| formula | symmetry | case | method | mean transverse strain [%] |
|---|---|---|---|---|
| Ru4Ir | P-3m1, #164 | -1% [0001] uniaxial strain | DFT (PBE) | 0.232 |
| In6SbAs5 | P3m1 | -2% uniaxial strain along [0001] | DFT (r2SCAN) | 0.475 |
| Ge3N4 | P31c | -1.5% uniaxial strain along [1-100] | DFT (PBEsol) | 0.425 |
| PbSiGe2 | P3m1, #156 | -2.4% [1-100] uniaxial strain | DFT (PBEsol) | 0.625 |
| BaPbZr2O6 | P4/mmm, #123 | +1.6% [001] uniaxial strain | DFT (PBEsol) | -0.334 |
| ordered PbS0.5Se0.5 | P4/mmm, #123 | -2% [001] uniaxial strain | DFT (PBEsol) | 0.188 |
| CoNiTi2O6 | R3, #146 | +0.5% [0001] uniaxial strain | DFT (PBEsol) | -0.131 |
| ordered Ga0.5Al0.5N | P3m1, #156 | -2% [1-100] uniaxial strain | DFT (PBE) | 0.482 |
| Zr4WC5 | R-3m | +1.5% uniaxial strain along [0001] | DFT (PBEsol) | -0.373 |
| CdInAlO4 | R3m | -1% uniaxial strain along [0001] | DFT (PBEsol) | 0.386 |
| ordered W0.5Mo0.5Ru3 | P-6m2, #187 | -2.25% [1-100] uniaxial strain | DFT (PBE) | 0.603 |
| Mg2ZnO3 | P-6m2, #187 | +2.4% [1-100] uniaxial strain | DFT (PBE) | -0.892 |